Computed values

r2SCAN+D4 predicts that příbramite (CuSbSe2) has a volumetric mass density of 6.05 g/cm3 and a decomposition energy (negative if stable) of -10 meV atom⁻¹.
PBEsol predicts that Sc2AsSe (R-3m, no. 166) has a volumetric mass density of 5.12 g/cm3, a decomposition energy (negative if stable) of 7 meV atom⁻¹ and a density of states at the Fermi level of 0.41 per eV per atom.